The (10-10) surface of Ca3ZnAl3Sn2 in P-62m (18.8 Å film) was studied in HSE06, where its calculated electronic band gap equals 0.00 eV.
Within GW (G0W0 from r2SCAN), PbCdCs2 in Cmcm is found to have a calculated electronic band gap of 0.80 eV.
Within PBEsol, the (001) face of SnAu2 in I4/mmm (12.7 Å film) is found to have a calculated electronic band gap of 0.00 eV.
Within TASK, Ag2CdSiSeTe3 in Cm is found to have a calculated electronic band gap of 1.26 eV.
The (10-10) surface of TaTi2C3 in P-3m1 (10.7 Å film) was studied in r2SCAN+SOC, where its calculated electronic band gap equals 0.00 eV.
Within r2SCAN, Zn4SnGe3N8 in P1 is found to have a calculated electronic band gap of 1.71 eV.
A (101) slab of Au4YLa (about 10 Å thick, with Pd for the outermost Au) was studied in HSE06, where its calculated electronic band gap equals 0.00 eV.
The (110) surface of Co2PtNi2 in I4/mmm (7.3 Å film) was studied in HSE03, where its calculated electronic band gap equals 0.00 eV.